Computed values

Compound, Space group, Case, Theory, Remark, Result
InSe, -, two-dimensional (2D) nanosheet, PBEsol, -, ionization potential (IP) 6.0 eV
In₂TeS₂, "Imm2, orthorhombic", -, PET-OMAD-S (machine-learned potential), -, "Voigt–Reuss–Hill shear modulus 7.74 GPa; E_VRH 20.95 GPa; largest normal-mode wavenumber at the simulation cell's Brillouin-zone center 282.2 1/cm; energy of mixing ΔE_mix (reference states: In₂Te₃ and In₂S₃, both in space group Imm2) 11.78 meV atom⁻¹"
SiGeCO₂, "C222₁, orthorhombic", -, PBE+D3(BJ), -, me* 0.53 mₑ
BiSbSeTe₂, "P2₁/m, monoclinic", "two-dimensional (2D) nanosheet, 2-layer", MACE-MPA-0+D3(BJ) (machine-learned potential), -, energy of cleavage 0.4 J m⁻²
Mn₂NF, "R3̄m, rhombohedral", "oxygen-on-fluorine substitution (O_F), 1-in-7 replacement", PBE, not the ground state, energy of substitution -0.3 eV
IrCoNiSi₆ (100) surface, "I4mm, tetragonal", d_slab = 3.9 Å, PBE, -, average nearest-neighbor distance ⟨dNN⟩ 2.320 Å; film thickness (nucleus to nucleus) 2.942 Å; shortest interatomic distance 2.274 Å
WMoSi₄, "C2/m, monoclinic", -, PBEsol, -, enthalpy of formation -0.5 eV atom⁻¹
IrCoSi₂ (001) surface, "P2₁, monoclinic", d_slab = 4.6 Å, PBEsol, -, average nearest-neighbor distance ⟨dNN⟩ 2.311 Å; film thickness (nucleus to nucleus) 2.846 Å; shortest interatomic distance 2.266 Å
LuScPCl, R3m, "(11-20) surface, 7.6 Å film", WC, -, E_vac − EF 3.2 eV
rock-salt LiCl, "Fm3̄m, cubic", -, r²SCAN, doubtful: the result may have an error that comes from the set-up or the analysis, largest normal-mode wavenumber at the simulation cell's Brillouin-zone center 285.0 1/cm
hcp Rh, -, -, LDA, doubtful, ⟨vF⟩ 3.714 10⁵ m/s
Pt₃S₂Se₄, "C2/m, monoclinic", "chlorine-on-selenium substitution (Cl_Se), 1-in-12 replacement", PBE+D3(BJ), -, "length of lattice vector a 6.405 Å; b 11.09 Å; c 4.894 Å; doped-site bond distance d_avg, averaged over the 3 nearest neighbours 2.605 Å; per-atom volume change ΔV/V0 0.346 %"
Bi₂STe₂, -, two-dimensional (2D) nanosheet, revPBE+D3(BJ), -, electron affinity (EA) 4.3 eV
Cd₃ZnCl₈, "C2/m, monoclinic", -, MACE-MPA-0+D3(BJ) (machine-learned potential), -, bulk modulus K 20 GPa
CoPtGe2, Pmn21, "(100) surface, 5.4 Å film", PBE, -, mean density of states in a window of roughly ±0.2 eV centred on EF 0.708 states/eV per atom
SnGeSe₂S₂, -, two-dimensional (2D) nanosheet, PBE+D3(BJ), -, ionization potential (IP) 6.0 eV